hydroxylated monoclinic HfO2(001) surface (7.6 bridging OH/nm²), Hf atom (in C11H24HfN3; bonded to 3 N and 5 C, and to O of the surface) of reacted HfCp(NMe2)3 (turned into C11H24HfN3 (with H from the slab, on Hf and O)), coverage 0.95 per nm² by PBEsol ΔSCF on r²SCAN+rVV10 geometries (remark: not checked against measurements; other products may be lower; less sure for a transition metal in a compound) => core-level Hf 4f7/2 binding-energy shift (relative to Hf bonded to 3 N and 5 C in gaseous HfCp(NMe2)3) 1.25 eV